Simulation summary

Calculations on CO2(ads) → CO(ads) + O(ads) on the Ru(0001) surface with optB88-vdW//rev-vdW-DF2 (remark: the same calculation in rev-vdW-DF2 missed its lab check) yield an activation energy from the adsorbed reactant of 0.23 eV and an apparent activation barrier, referenced to the gas-phase reactant of -0.23 eV.